Within DFT-LDA, Ti<sub>6</sub>NiBi<sub>2</sub> [P-62m, No. 189] is found to have a formation energy of -0.26 eV/atom.
Pb<sub>2</sub>SSe [I4<sub>1</sub>/amd, No. 141] was studied in r2SCAN meta-GGA, where its volume equals 28.1 Å³/atom.
Within DFT (PBEsol), ScFe<sub>2</sub>Ga<sub>4</sub> [I4/mmm, No. 139] is found to have an elastic constant C13 of 56.52 GPa, an elastic constant C33 of 268.5 GPa, an elastic constant C44 of 47.69 GPa, a largest spin moment on one atom of 1.756 μB, a magnetocrystalline anisotropy (positive for an easy axis) of -0.084 meV/atom and a magnetocrystalline anisotropy per volume (positive for an easy axis) of -0.957 MJ/m³.
La<sub>2</sub>Co<sub>2</sub>O<sub>5</sub> [Pbam, No. 55] was studied in DFT (PBEsol), where its theoretical band gap equals 0.00 eV.
Within DFT-LDA, In<sub>4</sub>GaP<sub>3</sub>As<sub>2</sub> [Imm2, No. 44] is found to have a formation energy of -0.24 eV/atom.
Within DFT-LDA, Ta4Zr [I4/m] is found to have a density of states within about 0.2 eV of the Fermi level of 1.454 states/eV per atom.
Ti2FeIr2PdZnGa [I212121] was studied in DFT (PBEsol), where its lattice constant a equals 5.819 Å, its lattice constant b equals 5.819 Å, its lattice constant c equals 12.86 Å, its density equals 11.86 g/cm³, its mean distance to the nearest neighbour equals 2.579 Å and its shortest distance from Zn to its first shell of neighbours equals 2.588 Å.
Mn2Co3Pt4Ni3 [P2/m] (+4.5% biaxial strain in the (001) plane) was studied in PBEsol+DMFT, where its largest lasting moment of a d shell in the paramagnet equals 3.670 μB and its largest instantaneous moment of a d shell equals 3.802 μB.